r²SCAN+rVV10 predicts that Ba2GeSe4 [P21/m] has a bulk/shear modulus ratio of 1.99, a longitudinal sound velocity of 3.20 km/s, a transverse elastic wave velocity vt of 1.75 km/s, an average elastic wave velocity vm of 1.95 km/s, a θ_Debye of 186 K and a minimum lattice thermal conductivity of 0.38 W m-1 K-1.